First-principles data

Crystal, Space group, Case, Functional, Remark, Result
3R-NbSe2, R3m, "Cl substituting for Se (site 1 of 2), 1 in 32", GFN1-xTB (tight binding), doubtful: it relaxed to a cell whose proportions differ from the given one's by over 8%, average DOS within approximately ±0.4 eV of the Fermi level 1.029 states/eV per atom
TiSnSe2Te2, P2/m, "neutral native tin interstitial, 24-atom cell", rVV10, doubtful: this method may have relaxed the cell to another structure than the given one, average DOS within approximately ±0.4 eV of the Fermi level 0.470 states/eV per atom
Hf2TaSi2 (100), P4/mbm, 10.2 Å film, r²SCAN+rVV10, -, specific surface energy 3.05 J/m²
ZrTiCu, P4/nmm, "(100) surface, 7.6 Å film", MACE-MPA-0 (machine-learned potential), -, specific surface energy 1.77 J/m²
ordered Ge0.625Si0.375, P-4m2, "phosphorus atom occupying a germanium lattice site (site 3 of 3), 1 in 20", LDA, doubtful: it includes the strain energy of another functional's geometry, ΔE_sub 0.44 eV
Sr2YAgSe4, P2/m, "neutral yttrium monovacancy, 32-atom cell", r²SCAN+rVV10, "doubtful: the moment doesn't fit the electron count, so bands are partly filled on this k-mesh", net spin magnetisation per cell 2.138 Bohr magnetons; highest spin moment of any atom 0.201 Bohr magnetons
Ti2Ta2Co4Al5Ni3, Cm, -, MACE-MPA-0 (machine-learned potential), -, Θ_D (elastic) 318.4 K
BiSb3Se4Te2, Cm, -, PET-MAD-S 1.6+D3(BJ) (machine-learned potential), -, lowest Γ-point phonon frequency excluding acoustic modes (imaginary reported as negative) 36.83 1/cm